Simulation summary

Calculations on Pr3UO6Cl3 in P63/m (evaluated at temperature T = 300 K) with r2SCAN yield a phonon frequency below which 50% of the heat is carried of 46 cm^-1 and a phonon frequency below which 90% of the heat is carried of 349 cm^-1.
With r2SCAN, we obtain for KPt2S3 in R-3m (at 600 K) a phonon frequency below which 50% of the heat is carried of 37 cm^-1 and a phonon frequency below which 90% of the heat is carried of 162 cm^-1.
Calculations on SrSiO3 in P-1 (evaluated at temperature T = 300 K) with r2SCAN yield a phonon frequency below which 50% of the heat is carried of 46 cm^-1 and a phonon frequency below which 90% of the heat is carried of 133 cm^-1.
Calculations on BaCu2O2 in I41/amd (at 300 K) with r2SCAN yield a phonon frequency below which 50% of the heat is carried of 46 cm^-1 and a phonon frequency below which 90% of the heat is carried of 155 cm^-1.
Calculations on Sr3MgGe2 in Ibam (evaluated at temperature T = 300 K) with r2SCAN yield a phonon frequency below which 50% of the heat is carried of 36 cm^-1 and a phonon frequency below which 90% of the heat is carried of 115 cm^-1.
Calculations on InVO4-III (evaluated at temperature T = 600 K) with r2SCAN yield a phonon frequency below which 50% of the heat is carried of 56 cm^-1 and a phonon frequency below which 90% of the heat is carried of 200 cm^-1.
With r2SCAN+U, we obtain for BaMn2(PO4)2 in R-3 (evaluated at temperature T = 300 K) a phonon frequency below which 50% of the heat is carried of 59 cm^-1 and a phonon frequency below which 90% of the heat is carried of 263 cm^-1.
Calculations on Ba5Nb4O15 in P-3m1 (evaluated at temperature T = 300 K) with r2SCAN yield a phonon frequency below which 50% of the heat is carried of 49 cm^-1 and a phonon frequency below which 90% of the heat is carried of 252 cm^-1.
With r2SCAN, we obtain for La6Al2GeS14 in P3 (evaluated at temperature T = 300 K) a phonon frequency below which 50% of the heat is carried of 36 cm^-1 and a phonon frequency below which 90% of the heat is carried of 66 cm^-1.
Calculations on Mn3PS8 in R-3m (evaluated at temperature T = 600 K) with r2SCAN+rVV10 yield a phonon frequency below which 50% of the heat is carried of 89 cm^-1 and a phonon frequency below which 90% of the heat is carried of 193 cm^-1.
With r2SCAN, we obtain for Mg6Ge2Si in Immm (evaluated at temperature T = 600 K) a phonon frequency below which 50% of the heat is carried of 81 cm^-1 and a phonon frequency below which 90% of the heat is carried of 214 cm^-1.
With r2SCAN+U, we obtain for ZnMnFe4O8 in F-43m (evaluated at temperature T = 300 K) a phonon frequency below which 50% of the heat is carried of 59 cm^-1 and a phonon frequency below which 90% of the heat is carried of 140 cm^-1.
Calculations on MgNiFe4O8 in C2/m (evaluated at temperature T = 600 K) with r2SCAN+U yield a phonon frequency below which 50% of the heat is carried of 77 cm^-1 and a phonon frequency below which 90% of the heat is carried of 205 cm^-1.
With r2SCAN+U, we obtain for MgVO2 in R-3m (evaluated at temperature T = 600 K) a phonon frequency below which 50% of the heat is carried of 153 cm^-1 and a phonon frequency below which 90% of the heat is carried of 369 cm^-1.
Calculations on Ba2SrB2S6 in C2/m (evaluated at temperature T = 300 K) with r2SCAN+rVV10 yield a phonon frequency below which 50% of the heat is carried of 34 cm^-1 and a phonon frequency below which 90% of the heat is carried of 123 cm^-1.
With r2SCAN+rVV10, we obtain for Ba4SrTe5 in R-3m (evaluated at temperature T = 300 K) a phonon frequency below which 50% of the heat is carried of 52 cm^-1 and a phonon frequency below which 90% of the heat is carried of 87 cm^-1.